{"compound": "SrCd2Sb2", "space_group": "P-3m1", "system": "temperature: 300", "method": "a constant relaxation time in r2SCAN with spin-orbit coupling", "undoped Seebeck coefficient at 300 K [μV/K]": -154}
{"compound": "C5 Mo1 Ti4", "space_group": "#194", "system": "temperature: 300", "method": "a constant relaxation time in r2SCAN with spin-orbit coupling", "undoped Seebeck coefficient at 300 K [μV/K]": -65}